{"formula": "Al1 As3 Ga3 Sb1", "sg": "#6", "xc": "r²SCAN", "average nearest-neighbor distance around As (CN = 4) [Å]": 2.477, "average nearest-neighbor distance around Sb (CN = 4) [Å]": 2.601}
{"formula": "ordered MgSb₀.₅As₁.₅", "sg": "#5", "xc": "HSE06", "average nearest-neighbor distance around As (CN = 4) [Å]": 2.595, "average nearest-neighbor distance around Sb (CN = 4) [Å]": 2.760}
{"formula": "As3 Cd2 Ge1 P1 Si1", "sg": "#1", "xc": "r²SCAN", "average nearest-neighbor distance around As (CN = 4) [Å]": 2.524}
{"formula": "As1 Mg1 P1 Si1", "sg": "#9", "xc": "r²SCAN", "average nearest-neighbor distance around As (CN = 4) [Å]": 2.485}
{"formula": "As2 Ga1 In3 N1 Sb1", "sg": "#8", "xc": "r²SCAN", "average nearest-neighbor distance around As (CN = 4) [Å]": 2.634, "average nearest-neighbor distance around N (CN = 4) [Å]": 2.226}
{"formula": "Al7 As3 In1 N5", "sg": "#6", "xc": "r²SCAN", "average nearest-neighbor distance around As (CN = 4) [Å]": 2.348}
{"formula": "As1 In6 P4 Sb1", "sg": "#8", "xc": "r²SCAN", "average nearest-neighbor distance around As (CN = 4) [Å]": 2.634, "average nearest-neighbor distance around Sb (CN = 4) [Å]": 2.752}
{"formula": "As3 Ga4 In2 N2 Sb1", "sg": "#1", "xc": "r²SCAN", "average nearest-neighbor distance around As (CN = 4) [Å]": 2.509}